Task: estimate the DFT-r2SCAN result for FeAsSe in P21.
Answer: band-gap shift per unit pressure 8.8 meV/GPa, calculated volume deformation potential of the band gap aV -1.18 eV, calculated logarithmic volume derivative of the minimum direct bandgap -0.93 eV and B 133 GPa

Task: estimate the DFT-r2SCAN result for BaLaAuO3 in Cmcm.
Answer: band-gap shift per unit pressure 31.9 meV/GPa, calculated volume deformation potential of the band gap aV -1.61 eV, calculated logarithmic volume derivative of the minimum direct bandgap -1.00 eV and B 50.5 GPa

Task: estimate the r²SCAN+rVV10 result for Ba3V2Se8 in R-3m.
Answer: band-gap shift per unit pressure -24.2 meV/GPa, calculated volume deformation potential of the band gap aV 0.94 eV, calculated logarithmic volume derivative of the minimum direct bandgap 1.15 eV and B 38.6 GPa

Q: What does DFT-r2SCAN give for SrCu2TiS4 in I222?
A: The band-gap shift per unit pressure is -91.2 meV/GPa, the calculated volume deformation potential of the band gap aV is 3.28 eV, the calculated logarithmic volume derivative of the minimum direct bandgap is 3.28 eV and the B is 36.0 GPa.

Q: What does r²SCAN+rVV10 give for BaAsS3 in P21/c?
A: The band-gap shift per unit pressure is 15.3 meV/GPa, the calculated volume deformation potential of the band gap aV is -0.43 eV and the B is 28.0 GPa.

Task: estimate the DFT-r2SCAN result for K2Ag2GeS4 in Fddd.
Answer: band-gap shift per unit pressure 4.4 meV/GPa, calculated volume deformation potential of the band gap aV -0.11 eV, calculated logarithmic volume derivative of the minimum direct bandgap -0.11 eV and B 24.4 GPa

Task: estimate the r²SCAN+rVV10 result for C6H4Cl2N2NiS in Pmma.
Answer: band-gap shift per unit pressure -94.1 meV/GPa, calculated volume deformation potential of the band gap aV 2.16 eV, calculated logarithmic volume derivative of the minimum direct bandgap 1.28 eV, normalized volume derivative of the magnetic moment, (V/M)(dM/dV) -0.05 and B 22.9 GPa

Task: estimate the r²SCAN+rVV10 result for Ba2MgAs2 in Cmc21.
Answer: band-gap shift per unit pressure -22.2 meV/GPa, calculated volume deformation potential of the band gap aV 0.86 eV, calculated logarithmic volume derivative of the minimum direct bandgap -2.50 eV and B 38.6 GPa

Q: What does r²SCAN+rVV10 give for C4H2KN5O6 in P21/c?
A: The band-gap shift per unit pressure is -105 meV/GPa, the calculated volume deformation potential of the band gap aV is 1.98 eV, the calculated logarithmic volume derivative of the minimum direct bandgap is 1.56 eV and the B is 18.9 GPa.

Q: What does r²SCAN+rVV10 give for Ba2GeO2Te2 in P21/m?
A: The band-gap shift per unit pressure is -109 meV/GPa, the calculated volume deformation potential of the band gap aV is 4.39 eV, the calculated logarithmic volume derivative of the minimum direct bandgap is 4.34 eV and the B is 40.2 GPa.

Task: estimate the DFT-r2SCAN result for AgMg2WO6 in P1.
Answer: band-gap shift per unit pressure -18.4 meV/GPa, calculated volume deformation potential of the band gap aV 2.36 eV, calculated logarithmic volume derivative of the minimum direct bandgap 2.36 eV, normalized volume derivative of the magnetic moment, (V/M)(dM/dV) 0.16 and B 128 GPa

Task: estimate the DFT-r2SCAN result for Cd2P3Cl in C2/c.
Answer: band-gap shift per unit pressure 10.0 meV/GPa, calculated volume deformation potential of the band gap aV -0.48 eV and B 48.1 GPa

Q: What does DFT-r2SCAN give for CsReOF6 in P21/c?
A: The band-gap shift per unit pressure is 14.0 meV/GPa, the calculated volume deformation potential of the band gap aV is -0.20 eV, the calculated logarithmic volume derivative of the minimum direct bandgap is -0.12 eV and the B is 14.6 GPa.

Q: What does DFT-r2SCAN give for Rb2NaHoF6 in Fm-3m (remark: 4f levels left out)?
A: The band-gap shift per unit pressure is 123 meV/GPa, the calculated volume deformation potential of the band gap aV is -5.12 eV, the calculated logarithmic volume derivative of the minimum direct bandgap is -5.12 eV and the B is 41.7 GPa.

Q: What does r²SCAN+rVV10 give for PbBiO2(NO3) in Cm?
A: The band-gap shift per unit pressure is -109 meV/GPa, the calculated volume deformation potential of the band gap aV is 5.77 eV, the calculated logarithmic volume derivative of the minimum direct bandgap is 5.77 eV and the B is 52.9 GPa.

Q: What does r²SCAN+rVV10 give for TeS in P212121?
A: The band-gap shift per unit pressure is -343 meV/GPa, the calculated volume deformation potential of the band gap aV is 2.94 eV, the calculated logarithmic volume derivative of the minimum direct bandgap is 2.55 eV and the B is 8.6 GPa.